Computed values

hybrid DFT (HSE06) run on LaYSbBi (R3m) finished: formation energy = -1.34 eV per atom
hybrid DFT (HSE06) run on Al4Ga2AuLa (P4/mmm) finished: formation energy = -0.54 eV per atom
hybrid DFT (HSE06) run on yttrium disulfide (YS2) (C2/m) finished: formation energy = -1.97 eV per atom
DFT-LDA run on AlZnCu4 (C2/m) (remark: doubtful: it includes the strain energy of another functional's geometry) finished: formation energy = -0.14 eV per atom
r2SCAN+D4+SOC run on BiCu (Pmma) finished: formation energy = 0.11 eV per atom
MS-B86bl run on In7Au2Ba3 (R-3m) (remark: doubtful: it includes the strain energy of another functional's geometry) finished: formation energy = -0.50 eV per atom
DFT (r2SCAN) run on Pt5Rh3 (I4/mmm) finished: formation energy = -0.01 eV per atom
DFT (PBEsol) run on InAl2Cu9 (Immm) finished: formation energy = -0.11 eV per atom
hybrid DFT (HSE06) run on ZnRuSc4 (P4/mmm) (remark: doubtful: it includes the strain energy of another functional's geometry) finished: formation energy = -0.44 eV per atom
DFT (PBEsol) run on NiTaSi (R-3m) finished: formation energy = -0.23 eV per atom
rev-vdW-DF2 run on SnMoS4 (Pmmn) finished: formation energy = -0.47 eV per atom
DFT-LDA run on Ta2CaSrN2O4 (Pm) (remark: doubtful: it includes the strain energy of another functional's geometry) finished: formation energy = -2.79 eV per atom